Calculated properties

formula; symmetry; theory; result
C13H12N2O2; No. 2; r2SCAN+rVV10; "per-atom electron population of the occupied C(2p) states 2.7; band center ε_2p − E_VBM of occupied C states -4.68 eV; per-atom electron population of the occupied H(1s) states 0.7; band center ε_1s − E_VBM of occupied H states -5.04 eV; per-atom electron population of the occupied O(2p) states 4.5; band center ε_2p − E_VBM of occupied O states -3.41 eV"
CaLaPt2Si2; No. 164; DFT-r2SCAN; "per-atom electron population of the occupied Si(3p) states 3.1; centre of gravity of the occupied Si 3p states with respect to the Fermi energy -2.95 eV"
Sr2TaN3; No. 36; DFT-r2SCAN; "per-atom electron population of the occupied Ta(5d) states 3.0; band center ε_5d − E_VBM of occupied Ta states -2.67 eV; per-atom electron population of the occupied N(2p) states 4.4; band center ε_2p − E_VBM of occupied N states -1.62 eV"
SrMg5Ag2; No. 71; DFT-r2SCAN; "per-atom electron population of the occupied Ag(4d) states 9.9; centre of gravity of the occupied Ag 4d states with respect to the Fermi energy -5.37 eV"
Hf2ZrNbO; No. 123; DFT-r2SCAN; "per-atom electron population of the occupied Hf(5d) states 2.8; centre of gravity of the occupied Hf 5d states with respect to the Fermi energy -2.14 eV; per-atom electron population of the occupied Zr(4d) states 2.9; centre of gravity of the occupied Zr 4d states with respect to the Fermi energy -1.99 eV; per-atom electron population of the occupied Nb(4d) states 4.3; centre of gravity of the occupied Nb 4d states with respect to the Fermi energy -1.59 eV"
NpRh3Zn2; No. 164; DFT-r2SCAN; "per-atom electron population of the occupied Np(6d) states 3.0; centre of gravity of the occupied Np 6d states with respect to the Fermi energy -3.57 eV; per-atom electron population of the occupied Np(5f) states 4.1; centre of gravity of the occupied Np 5f states with respect to the Fermi energy -1.13 eV; per-atom electron population of the occupied Rh(4d) states 8.5; centre of gravity of the occupied Rh 4d states with respect to the Fermi energy -2.66 eV"
CoRh3As4; No. 6; DFT-r2SCAN; "per-atom electron population of the occupied Co(3d) states 7.9; centre of gravity of the occupied Co 3d states with respect to the Fermi energy -2.28 eV; per-atom electron population of the occupied Rh(4d) states 8.2; centre of gravity of the occupied Rh 4d states with respect to the Fermi energy -3.35 eV; per-atom electron population of the occupied As(4s) states 1.6; centre of gravity of the occupied As 4s states with respect to the Fermi energy -12.22 eV"
Sc2W2Si2C; No. 12; DFT-r2SCAN; "per-atom electron population of the occupied C(2p) states 3.3; centre of gravity of the occupied C 2p states with respect to the Fermi energy -3.95 eV"
MgCo3O(PO4)3; No. 2; r2SCAN+U; "per-atom electron population of the occupied Co(3d) states 6.8; band center ε_3d − E_VBM of occupied Co states -4.00 eV; per-atom electron population of the occupied P(3p) states 1.0; band center ε_3p − E_VBM of occupied P states -5.22 eV; per-atom electron population of the occupied O(2p) states 5.1; band center ε_2p − E_VBM of occupied O states -3.04 eV"
Y12Pd5In; No. 71; DFT-r2SCAN; "per-atom electron population of the occupied In(5p) states 2.7; centre of gravity of the occupied In 5p states with respect to the Fermi energy -1.63 eV"
TmAuIn; No. 189; DFT-r2SCAN; "per-atom electron population of the occupied Tm(5d) states 2.1; centre of gravity of the occupied Tm 5d states with respect to the Fermi energy -2.71 eV; per-atom electron population of the occupied Au(5d) states 9.5; centre of gravity of the occupied Au 5d states with respect to the Fermi energy -5.39 eV; per-atom electron population of the occupied In(5s) states 1.2; centre of gravity of the occupied In 5s states with respect to the Fermi energy -6.20 eV"
ErNiB4; I4/mmm; DFT-r2SCAN; "per-atom electron population of the occupied Er(5d) states 1.9; centre of gravity of the occupied Er 5d states with respect to the Fermi energy -4.20 eV; per-atom electron population of the occupied Ni(3d) states 8.7; centre of gravity of the occupied Ni 3d states with respect to the Fermi energy -2.83 eV; per-atom electron population of the occupied B(2p) states 2.6; centre of gravity of the occupied B 2p states with respect to the Fermi energy -5.05 eV"
CaRh2B2; No. 70; DFT-r2SCAN; "per-atom electron population of the occupied Rh(4d) states 8.2; centre of gravity of the occupied Rh 4d states with respect to the Fermi energy -3.68 eV; per-atom electron population of the occupied B(2p) states 2.5; centre of gravity of the occupied B 2p states with respect to the Fermi energy -3.84 eV"
K3Ta2MoO9; No. 12; r2SCAN+U; "per-atom electron population of the occupied O(2p) states 4.9; band center ε_2p − E_VBM of occupied O states -3.51 eV"
Pd2CuAu3In3; No. 189; DFT-r2SCAN; "per-atom electron population of the occupied Pd(4d) states 9.4; centre of gravity of the occupied Pd 4d states with respect to the Fermi energy -3.09 eV; per-atom electron population of the occupied Cu(3d) states 9.8; centre of gravity of the occupied Cu 3d states with respect to the Fermi energy -2.74 eV; per-atom electron population of the occupied Au(5d) states 9.7; centre of gravity of the occupied Au 5d states with respect to the Fermi energy -4.88 eV"
CaLaCuAl; F-43m; DFT-r2SCAN; "per-atom electron population of the occupied Al(3p) states 2.6; centre of gravity of the occupied Al 3p states with respect to the Fermi energy -1.20 eV"
Ba3CuGa3; No. 12; DFT-r2SCAN; "per-atom electron population of the occupied Ba(5p) states 5.9; centre of gravity of the occupied Ba 5p states with respect to the Fermi energy -14.01 eV; per-atom electron population of the occupied Cu(3d) states 9.7; centre of gravity of the occupied Cu 3d states with respect to the Fermi energy -2.94 eV; per-atom electron population of the occupied Ga(4s) states 1.5; centre of gravity of the occupied Ga 4s states with respect to the Fermi energy -5.67 eV"
CaCuAgGe2; I-4m2; DFT-r2SCAN; "per-atom electron population of the occupied Cu(3d) states 9.8; centre of gravity of the occupied Cu 3d states with respect to the Fermi energy -3.00 eV; per-atom electron population of the occupied Ag(4d) states 9.8; centre of gravity of the occupied Ag 4d states with respect to the Fermi energy -5.47 eV; per-atom electron population of the occupied Ge(4s) states 1.5; centre of gravity of the occupied Ge 4s states with respect to the Fermi energy -8.82 eV"
CsAuCmTe3; Cmcm; r2SCAN+rVV10; "per-atom electron population of the occupied Cs(5p) states 6.0; centre of gravity of the occupied Cs 5p states with respect to the Fermi energy -8.44 eV; per-atom electron population of the occupied Au(5d) states 9.7; centre of gravity of the occupied Au 5d states with respect to the Fermi energy -3.94 eV; per-atom curium 6d orbital population (occupied states) 2.2; per-atom curium 5f orbital population (occupied states) 7.2"
Sc3NiIr; Pmmn; DFT-r2SCAN; "per-atom electron population of the occupied Sc(3d) states 1.8; centre of gravity of the occupied Sc 3d states with respect to the Fermi energy -1.99 eV; per-atom electron population of the occupied Ni(3d) states 8.8; centre of gravity of the occupied Ni 3d states with respect to the Fermi energy -2.11 eV; per-atom electron population of the occupied Ir(5d) states 8.1; centre of gravity of the occupied Ir 5d states with respect to the Fermi energy -3.07 eV"
Au3TaTe4; P-43m; r2SCAN+rVV10; "per-atom electron population of the occupied Au(5d) states 9.7; band center ε_5d − E_VBM of occupied Au states -4.52 eV; per-atom electron population of the occupied Ta(5d) states 4.1; band center ε_5d − E_VBM of occupied Ta states -2.65 eV; per-atom electron population of the occupied Te(5s) states 1.8; band center ε_5s − E_VBM of occupied Te states -11.61 eV"
Ni15PdZn4; No. 123; DFT-r2SCAN; "per-atom electron population of the occupied Ni(3d) states 8.9; centre of gravity of the occupied Ni 3d states with respect to the Fermi energy -1.91 eV; per-atom electron population of the occupied Pd(4d) states 9.3; centre of gravity of the occupied Pd 4d states with respect to the Fermi energy -3.82 eV; per-atom electron population of the occupied Zn(3d) states 10; centre of gravity of the occupied Zn 3d states with respect to the Fermi energy -7.30 eV"
ZrRhAu2; No. 129; DFT-r2SCAN; "per-atom electron population of the occupied Zr(4d) states 3.0; centre of gravity of the occupied Zr 4d states with respect to the Fermi energy -2.95 eV; per-atom electron population of the occupied Rh(4d) states 8.3; centre of gravity of the occupied Rh 4d states with respect to the Fermi energy -2.52 eV; per-atom electron population of the occupied Au(5d) states 9.6; centre of gravity of the occupied Au 5d states with respect to the Fermi energy -4.91 eV"
Hf2VPt9; No. 123; DFT-r2SCAN; "per-atom electron population of the occupied Hf(5d) states 2.9; centre of gravity of the occupied Hf 5d states with respect to the Fermi energy -4.11 eV; per-atom electron population of the occupied V(3d) states 3.7; centre of gravity of the occupied V 3d states with respect to the Fermi energy -2.14 eV; per-atom electron population of the occupied Pt(5d) states 9.0; centre of gravity of the occupied Pt 5d states with respect to the Fermi energy -3.80 eV"